compound & symmetry & case & functional & remark & adsorption energy per N atom (against ½ N2, negative if bound, without zero-point energy) [eV] \\
\hline
cubic PtAl & No. 198 & freestanding 0.73-nm-thick (100)-oriented thin film, 6 atomic layers, both faces Al/Pt-terminated and cut 0.92 Å above the next Al/Pt layer, with 4.2 N atoms/nm² adsorbed in an ordered layer on the top face & RPBE on rescaled r2SCAN geometries & not checked against measurements & 0.95 \\